Simulation summary

La4GeSe2S (space group No. 74) by r2SCAN+rVV10 => colour parameter L* 59, CIE a* 1, CIE b* 3, metric chroma C*_ab 3
LaPd4Ag (space group No. 216) by r2SCAN => colour parameter L* 78, CIE a* -4, CIE b* -4, metric chroma C*_ab 5
Sc2Cu2In (space group No. 127) by r2SCAN => colour parameter L* 76, CIE a* 0.00, CIE b* -3, metric chroma C*_ab 3
ZrIrIn2 (space group No. 63) by r2SCAN => colour parameter L* 80, CIE a* 1, CIE b* 5, metric chroma C*_ab 5
Sr2Al3Sn (space group R-3m) by r2SCAN => colour parameter L* 81, CIE a* 2, CIE b* 4, metric chroma C*_ab 5
Sc5BS4 (space group No. 87) by r2SCAN => colour parameter L* 64, CIE a* 1, CIE b* 6, metric chroma C*_ab 6
MoB-type WB by r2SCAN => colour parameter L* 83, CIE a* -2, CIE b* 0.00, metric chroma C*_ab 2
Ti2RuPt5 (space group No. 55) by r2SCAN => colour parameter L* 83, CIE a* 0.00, CIE b* -5, metric chroma C*_ab 5
BaPtSnSi2 (space group No. 107) by r2SCAN => colour parameter L* 76, CIE a* 0.00, CIE b* -2, metric chroma C*_ab 2
CoIr2 (space group No. 71) by r2SCAN => colour parameter L* 87, CIE a* 0.00, CIE b* -1, metric chroma C*_ab 1
BaPt4Zn6 (space group No. 187) by r2SCAN => colour parameter L* 85, CIE a* 2, CIE b* 4, metric chroma C*_ab 5
TaPd3Au (space group No. 12) by r2SCAN => colour parameter L* 80, CIE a* 0.00, CIE b* 2, metric chroma C*_ab 2